rutile GeO2 [P42/mnm], Cr-on-Ge substitution, charge -1, spin 3/2, about D2h symmetry, nucleus: Ge with 6 O at 1.84 to 1.92 Å, 3.43 Å from the atom with the most spin, mean of 4 alike
functional: r2SCAN on HSE06 geometries
⁷³Ge quadrupolar coupling constant: 23.2 MHz
spin density integrated over the atom's Voronoi cell: 0.002 electrons